First-principles data

Task: estimate the r2SCAN meta-GGA result for a freestanding 0.67 nm (110) film of Rh [Fm3̄m, no. 225] (thickness: 5 atomic layers, adsorbate: H (ordered, top side only), coverage: 9.8 atoms/nm²) (remark: this method missed its lab check on elements' work functions; magnetic here, unlike the bulk, perhaps spuriously).
Answer: work function Φ averaged over both faces 4.58 eV

Task: estimate the r²SCAN+rVV10 result for O-covered RuAl(110) at a coverage of 23.9 O atoms/nm², starting from the clean surface (1.00 nm² surface cell) (remark: a rebuilt layer, which a real surface needn't reach; r2SCAN+rVV10's magnetism here may be an artefact; this method missed its lab check on level shifts).
Answer: electron work function 4.54 eV and Δφ vs. the unmodified surface -0.29 eV

Task: estimate the rev-vdW-DF2 result for atomic I adsorbed on Al-terminated γ-TiAl(110) (surface cell area 1.37 nm²) (remark: the surface itself rearranges).
Answer: eΦ at an adsorbate coverage of 7.3 per nm² 5.17 eV and average Bader charge per adsorbate at a coverage of 7.3 nm⁻² -0.66 e

Q: What does RPBE on rescaled r²SCAN geometries give for a free-standing wire, 1.07 nm across and running along [100], of Au [Fm3̄m, no. 225] (21 atoms/cell) (remark: this method missed its lab check on elements' work functions)?
A: The Φ is 4.83 eV.

Q: What does r²SCAN+rVV10 give for an inhibitor layer of pyridine (bound by pyridine → pyridine*) on clean (0001) facet of Ru (1.57 nm² supercell, coverage of 0.6 molecules/nm²)?
A: The workfunction is 4.57 eV.

Q: What does RPBE on rescaled r²SCAN geometries give for a free-standing wire, 0.47 nm across and running along [111], of W [Im3̄m, no. 229] (3 atoms/cell) (remark: this method missed its lab check on elements' work functions)?
A: The Φ is 4.15 eV.

Q: What does r²SCAN+rVV10 give for one Sn atom on free-standing graphene with a divacancy (where it lands, in a periodic sheet of 70 atoms)?
A: The Φ (atom side) is 3.87 eV.

Task: estimate the r²SCAN+rVV10 result for coherently strained Cu on Fe(100) (3 ML coverage).
Answer: electron work function 4.49 eV, shortest interfacial bond length to substrate Fe 2.49 Å, Bader charge q per atom, first atomic layer -0.18 e, size of the outermost atomic layer's Hirshfeld spin moment, per atom 0.05 μB and top-layer d-band centroid relative to the Fermi energy -2.26 eV

Q: What does r²SCAN+rVV10 give for pseudomorphic Pt on Au(100) (1 monolayer)?
A: The electron work function is 5.89 eV, the shortest interfacial bond length to substrate Au is 2.80 Å, the Bader charge q per atom, first atomic layer is -0.09 e, the size of the outermost atomic layer's Hirshfeld spin moment, per atom is 0.00 μB and the top-layer d-band centroid relative to the Fermi energy is -1.57 eV.

Q: What does r²SCAN+rVV10 give for coherently strained Pb on Nb(100) (2 ML coverage)?
A: The electron work function is 4.05 eV, the shortest interfacial bond length to substrate Nb is 3.08 Å, the Bader charge q per atom, first atomic layer is -0.37 e and the size of the outermost atomic layer's Hirshfeld spin moment, per atom is 0.00 μB.

Task: estimate the r²SCAN+rVV10 result for pseudomorphic Mg/ZrN(100) with a clean substrate surface (2 ML coverage).
Answer: electron work function 3.50 eV, shortest interfacial bond length to substrate N 2.20 Å and size of the outermost atomic layer's Hirshfeld spin moment, per atom 0.00 μB

Q: What does r2SCAN meta-GGA give for a freestanding 0.67 nm (111) film of Ir [Fm3̄m, no. 225] (3 ML thick) (remark: this method missed its lab check on elements' work functions)?
A: The Φ is 5.41 eV.